{"compound": "amorphous Ga-Zn oxide (Ga:Zn = 1:1)", "system": "Ga atom (neighbours O at 1.79, 1.85 and 1.87 Å; H at 1.64 Å; nearest metal Zn at 3.01 Å; 1.64 Å from the defect) at an O vacancy holding one H (charge 0; as H on metal; the missing O was bonded to 2 Ga and 1 Zn; nearest metals Ga at 1.7 Å, Ga at 1.9 Å, Zn at 2.3 Å, Zn at 3.0 Å and Zn at 3.3 Å)", "method": "HSE06 on r²SCAN geometries", "remark": "not checked against measurements; a learned potential made the glass; it may ionize in a larger cell; this method's Ga and In couplings were 30 to 70% too small in two measured radicals; the isotropic part lacks core polarization; this form is never the stable one in HSE06", "isotropic average Tr(A)/3 of the ⁶⁹Ga hyperfine tensor [MHz]": 672, "⁶⁹Ga hyperfine tensor principal component with the smallest absolute value [MHz]": 640, "principal ⁶⁹Ga HFCC (middle in magnitude) [MHz]": 641, "largest-magnitude principal component of the gallium-69 hyperfine interaction [MHz]": 735}